The reaction SiH2CH3* → SiH(CH3)* + H* (decomposition of an adsorbed fragment; the group's H moves to a surface Si atom that is bonded to its site, and its Si atom bonds to a surface Si atom that is bonded to its site) at neighbouring atoms of two dimers in one row (Si-SiH2CH3 and Si-H) on clean Si(001)-(2×1) apart from the reaction site (2.36 nm² cell) was studied in transition-state theory on rev-vdW-DF2//r²SCAN+rVV10 (remark: r2SCAN+rVV10 missed its lab check on barriers; a bare dimer is flat rather than buckled in some state), where its lg(k/s⁻¹) at 400 °C equals 9.5, its lg(k/s⁻¹) at 600 °C equals 10.1, its lg(k/s⁻¹) at 800 °C equals 10.5 and its lg(k/s⁻¹) at 1000 °C equals 10.7. Within transition-state theory on ωB97M-V//r²SCAN+rVV10, the reaction O-SiHMe2* + H2O → O-SiMe2(OH)* + H2 (co-reactant's ligand exchange; following O-H* + SiH2Me2 → O-SiHMe2* + H2; the grafted Si is bonded to one O of the surface) on amorphous SiO2 with 4.1 OH per nm² (1.45 nm² cell) (remark: r2SCAN+rVV10 missed its lab check on barriers; one patch of a glass that a learned potential made) is found to have a log10 of the rate constant in s⁻¹ from the adsorbed state at 300 °C of -1.6 and a log10 of the rate constant in s⁻¹ from the adsorbed state at 400 °C of 0.1. Within transition-state theory on HSE06-D3(BJ)//r²SCAN+rVV10, the reaction O-AlMe2* → O-Al(CH2)* + CH4 (hydrogen transfer between ligands; following O-H* + AlMe3 → O-AlMe2* + CH4; the grafted Al is bonded to one O and one OH of the surface) on OH-terminated α-Al2O3(0001) with a bridging-OH coverage of 15.3 per nm² (1.37 nm² cell) (remark: not checked against measurements; a lower path may exist) is found to have a lg(k/s⁻¹) at 100 °C of -25.2, a lg(k/s⁻¹) at 200 °C of -17.1, a lg(k/s⁻¹) at 300 °C of -11.9 and a lg(k/s⁻¹) at 400 °C of -8.2. The reaction N-SiH(NMe2)2* + NH3 → N-SiH(NH2)(NMe2)* + HNMe2 (co-reactant's ligand exchange; following N-H* + SiH(NMe2)3 → N-SiH(NMe2)2* + HNMe2; the grafted Si is bonded to one NH of the surface) on β-Si3N4(0001) surface with 6.0 NH2/nm² and 6.0 NH/nm² (1.50 nm² cell) was studied in transition-state theory on r²SCAN+rVV10 (remark: this method missed its lab check on barriers), where its log10 of the rate constant in s⁻¹ from the adsorbed state at 300 °C equals -2.3 and its log10 of the rate constant in s⁻¹ from the adsorbed state at 400 °C equals -0.3. Within transition-state theory on r²SCAN+rVV10, the reaction Cl* + H* → HCl(g) (recombinative desorption) at neighbouring atoms of two dimers in one row (Si-Cl and Si-H) on otherwise H-terminated Ge(001)-(2×1) with a top layer of Si (2.56 nm² cell) (remark: this method missed its lab check on barriers; a state with two lone dangling bonds may have a lower, spin-polarized form; the products lie above the transition state; the saddle may be that of another motion) is found to have a lg(k/s⁻¹) at 300 °C of -12.3, a lg(k/s⁻¹) at 400 °C of -8.4 and a lg(k/s⁻¹) at 500 °C of -5.6. The reaction O-AlMeCl* + H2O → O-AlCl(OH)* + CH4 (co-reactant's ligand exchange; following O-H* + AlMe2Cl → O-AlMeCl* + CH4; the grafted Al is bonded to one O and one OH of the surface) on amorphous InGaZnO4 with 6.9 OH per nm² (1.16 nm² cell) was studied in transition-state theory on ωB97M-V//r²SCAN+rVV10 (remark: r2SCAN+rVV10 missed its lab check on barriers; a higher saddle may lie on the way; one patch of a glass that a learned potential made; other bonds change too; the barrier may be largely the molecule's release from another site), where its log10 of the rate constant in s⁻¹ from the adsorbed state at 400 °C equals 3.6. Within transition-state theory on RPBE//r²SCAN+rVV10, the reaction Cl* + H* → HCl(g) (recombinative desorption) at the two atoms of one dimer (Ge-Cl and Ge-H) on otherwise clean Ge(001)-2×1 (2.56 nm² cell) (remark: r2SCAN+rVV10 missed its lab check on barriers; the products lie above the transition state) is found to have a lg(k/s⁻¹) at 300 °C of 1.1, a lg(k/s⁻¹) at 400 °C of 2.9 and a lg(k/s⁻¹) at 500 °C of 4.2. Within transition-state theory on RPBE//r²SCAN+rVV10, the reaction O-H* + HfI4 → O-HfI3* + HI (first ligand exchange) on hydroxylated monoclinic HfO2(-111) with 2.3 terminal and 2.3 bridging OH/nm² (1.31 nm² cell) (remark: r2SCAN+rVV10 missed its lab check on barriers; a higher saddle may lie on the way; a lower path may exist; other bonds change too; the products lie above the transition state) is found to have a log10 of the rate constant in s⁻¹ from the adsorbed state at 100 °C of 8.0. The etch step *PtCl3 + *Cl → PtCl4(g) (the Pt is an adatom, and takes Cl from the terrace) on Pt(111) with 5.6×10¹⁴ cm⁻² Cl adsorbed on the terrace (1.07 nm² cell) was studied in transition-state theory on r²SCAN+rVV10 (remark: not checked against measurements; a higher saddle may lie on the way; its electronic state is in doubt; the products lie above the transition state), where its log10[k(25 °C)/s⁻¹] for crossing the barrier equals 3.3, its log10[k(250 °C)/s⁻¹] for crossing the barrier equals 7.3 and its log10[k(600 °C)/s⁻¹] for crossing the barrier equals 9.4.